Calculated properties

Task: estimate the vdW-DF-C09 result for ZnNbF6 [Fm-3m] (-1.5% biaxial strain in the (001) plane) (remark: doubtful: the average over energy may be far from the value at the Fermi level itself, and can even change the other way).
Answer: DOS near E_F (about ±0.2 eV) 1.792 states/eV per atom

Q: What does r2SCAN give for GaAs [#194] (cell parameters taken from AlAs)?
A: The DOS near E_F (about ±0.2 eV) is 0.356 states/eV per atom and the mean magnitude of the group velocity on the Fermi surface is 8.125 10⁵ m/s.

Q: What does r2SCAN give for Hf4TiMo [#38] (under an applied pressure of 8 GPa)?
A: The DOS near E_F (about ±0.2 eV) is 1.059 states/eV per atom.

Q: What does optB86b-vdW give for Zr3O [#182] (biaxial ε_∥ = +1%, (0001) plane)?
A: The DOS near E_F (about ±0.2 eV) is 0.716 states/eV per atom.

Task: estimate the PBEsol result for NaRhF6 [#148] (biaxial ε_∥ = +0.5%, (0001) plane).
Answer: DOS near E_F (about ±0.2 eV) 0.901 states/eV per atom, electron spin polarization in an energy window around E_F -100 %, largest atomic spin magnetic moment 1.190 Bohr magnetons and avg. in-plane stress (+ = tension) 0.043 GPa

Task: estimate the PBEsol result for GeSi8C [#160].
Answer: DOS near E_F (about ±0.2 eV) 0.089 states/eV per atom, G_Hill 56.79 GPa, Young's modulus E in the Hill approximation 142.4 GPa, elastic stiffness constant C11 163.0 GPa, elastic stiffness constant C12 60.61 GPa and elastic stiffness constant C13 50.10 GPa

Q: What does AM05 give for HfNi4S4 [#121]?
A: The DOS near E_F (about ±0.2 eV) is 0.822 states/eV per atom.

Task: estimate the PBEsol result for La2Ir4GeSi3 [#115] (biaxial ε_∥ = -3.6%, (001) plane).
Answer: DOS near E_F (about ±0.2 eV) 0.600 states/eV per atom, ΔE vs. the undeformed cell 40.22 meV/atom and avg. in-plane stress (+ = tension) -10.27 GPa

Q: What does LDA give for Co5Ga4Al [#123] (+1.5% uniaxial deformation along [110]) (remark: doubtful: the average over energy may be far from the value at the Fermi level itself, and can even change the other way)?
A: The DOS near E_F (about ±0.2 eV) is 0.629 states/eV per atom.

Q: What does LAK give for Ni3Sn [Fm-3m] (at 8 GPa)?
A: The DOS near E_F (about ±0.2 eV) is 0.646 states/eV per atom and the mean magnitude of the group velocity on the Fermi surface is 5.012 10⁵ m/s.

Task: estimate the LDA result for Ca2ScAg4Ge3 [#115] (cell parameters taken from Ca2ScPd4Ge3).
Answer: DOS near E_F (about ±0.2 eV) 0.421 states/eV per atom

Task: estimate the LAK result for RhPd [#141] (+2% uniaxial deformation along [001]).
Answer: DOS near E_F (about ±0.2 eV) 1.647 states/eV per atom and mean magnitude of the group velocity on the Fermi surface 3.057 10⁵ m/s